DFT results

compound  symmetry  functional  remark  energy of mixing from BaAg2VS4 and BaAg2VSe4 in the I222 structure [meV/atom]
VAg2BaSe2S2  C2, No. 5  mBEEF  doubtful: it includes the strain energy of another functional's geometry  4.446